loss of one Cl atom from adsorbed SiClI3 to the surface, forming SiI3* and Cl*, on Si-terminated TaSi2(10-12) by r2SCAN+rVV10//rev-vdW-DF2 (remark: the same calculation in rev-vdW-DF2 missed its lab check; the path may rise further; only an estimate, as no saddle converged; further bonds break past the saddle) => activation energy from the adsorbed reactant 0.29 eV, transition-state energy referenced to the vapor-phase reactant -0.41 eV
the reaction Ru(CH3C(O)CHC(CH2)O)(acac)2* → Ru(acac)2* + CH3C(O)CHC(CH2)O* on Ru(10-15), acac: acetylacetonate by optB88-vdW//rev-vdW-DF2 (remark: the same calculation in rev-vdW-DF2 missed its lab check) => activation energy from the adsorbed reactant 0.66 eV
reaction Al(N(CH3)2)(Cp)* → Al(Cp)* + N(CH3)2* on Al-terminated Al3Ta(110) by rev-vdW-DF2 (remark: this method missed its lab check) => activation energy from the adsorbed reactant 1.11 eV
the reaction CH3CHC* → CH2CHC* + H* on Ni(111) by rev-vdW-DF2 (remark: this method missed its lab check) => activation energy from the adsorbed reactant 0.80 eV